Simulation summary

Task: estimate the HSE06 (partly with r2SCAN force constants) + T-matrix and Boltzmann transport result for substitutional Cr on the Zn site (CrZn) in ZnInGaO4 [R3m] (ordered structure, charge state +2, 2 unpaired electrons, phonon-carrier scattering neglected, directionally averaged) (remark: the same calculation in r2SCAN missed its lab check on dopants that give free carriers; the defect's scattering is probably a little low; leaves out scattering by the defect's spin or reorientation; the real, disordered material conducts heat much less well).
Answer: κ_lat(300 K) at a defect concentration of 1×10¹⁷ cm⁻³ 25.4 W/mK, κ_ph (T = 300 K, n_def = 1 × 10¹⁸ cm⁻³) 25.3 W/mK, κ_lat(300 K) at a defect concentration of 1×10¹⁹ cm⁻³ 24.8 W/mK, lattice heat conductivity for 1 × 10²⁰ defects per cubic centimetre at room temperature 21.2 W/mK and κ_L at room temperature with 1 × 10²¹ defects/cm³ 13.0 W/mK

Q: What does DFT-HSE06 give for vacancy-compensated Sr-doped Pca2₁ HfO2, Sr on 6.25% of cation sites and vacancies on 3.12% of O sites (zero stress, single Hf30Sr2O62 SQS, single domain, axis 1 ∥ long axis, axis 3 ∥ P (fluorite reference)) (remark: not checked against measurements)?
A: The piezoelectric strain coefficient d33 is -1.6 pm/V, the piezoelectric strain coefficient d31 is -3.2 pm/V, the piezoelectric strain coefficient d32 is -2.8 pm/V, the piezoelectric strain coefficient d15 is -5.8 pm/V, the piezoelectric strain coefficient d24 is 4.0 pm/V and the d33,f of a substrate-clamped film along the c axis is -3.34 pm/V.

Task: estimate the optB88-vdW//rev-vdW-DF2 result for SiF3 adsorbed on Si-terminated CoSi2(111) (remark: the same calculation in rev-vdW-DF2 missed its lab check).
Answer: ΔE_f (vs. HF(g), SiH4(g), H2(g)) -4.87 eV

Task: estimate the scalar-relativistic PBE0 result for the Na–S pair (neutral atoms, isolated) (lowest-lying state found, central collision (b = 0), energy in the centre-of-mass frame) (remark: not checked against measurements).
Answer: r_min(E = 1000 eV) 0.3725 Å and r_min(E = 3000 eV) 0.2285 Å

Task: estimate the harmonic transition-state theory on optB88-vdW//rev-vdW-DF2 result for AlH3F* dissociation to AlH2F* + H* at the (110) surface of tungsten (remark: the same calculation in rev-vdW-DF2 missed its lab check on barriers).
Answer: log10 of the forward rate coefficient in s⁻¹ at 200 °C 12.5, log10 of the forward rate coefficient in s⁻¹ at 300 °C 12.6, log10 of the forward rate coefficient in s⁻¹ at 400 °C 12.7 and log10 of the site-normalized backward rate constant in s⁻¹ at unit coverages, 300 °C 10.8

Q: What does DFT-r2SCAN give for substitutional S on the O site (SO) in alpha-Al2O3 (M_tot = 1 μ_B at q = +3, M_tot = 0 μ_B at q = +2, metastable state at q = +2) (remark: it has rearranged away from the named sites; one charge is never the lowest (negative U); one vibration describes it poorly; such values missed their lab check)?
A: The Huang–Rhys factor for lattice relaxation after the charge-state change +2 → +3, evaluated in charge state +3 is 46, the accepting-mode phonon energy ħΩ for charge state +3, along the +3/+2 configuration coordinate is 26 meV, the Huang–Rhys factor for lattice relaxation after the charge-state change +3 → +2, evaluated in charge state +2 is 73, the accepting-mode phonon energy ħΩ for charge state +2, along the +3/+2 configuration coordinate is 34 meV and the FWHM at 0 K of the luminescence from electron capture by a centre of charge +3 is 0.65 eV.

Q: What does DFT-r2SCAN give for ZrO2, tetragonal, S.G. P42/nmc (ε_xx = ε_yy = +1% referred to the polar phase's (011) plane, this phase's own lowest-energy orientation) (remark: not checked against measurements)?
A: The calculated E_g is 4.64 eV.

Q: What does ωB97M-V//ωB97X-D3(BJ) give for gaseous MoO2Cl(NEt2) (name: chloro(diethylamido)dioxomolybdenum) (remark: the ion is at best metastable)?
A: The E(cation, optimized) − E(cation, neutral geometry) is -0.55 eV.